Simulation summary

At the rev-vdW-DF2 level, AgNCO (Cmcm) (remark: doubtful: it relaxed to a cell whose proportions differ from the given one's by over 8%) shows a mean atomic volume of 15.4 Å³ per atom.
At the r²SCAN level, 2H-YCuO₂ shows a bulk modulus B0 of 127 GPa.
According to PET-MAD-S 1.6 (machine-learned potential), Nb₇Ta (No. 139) has a second-order elastic constant C44 of 9.16 GPa, a Poisson's ratio from the Hill-averaged bulk and shear moduli of 0.441, a longitudinal wave velocity of the polycrystalline aggregate of 3.654 km/s, a vt (polycrystal) of 1.190 km/s and a Debye temperature derived from elastic moduli of 153.2 K.
According to N12-SX, Hf₂PtNiGe₂ (No. 115) has a calculated min. direct gap of 0.982 eV.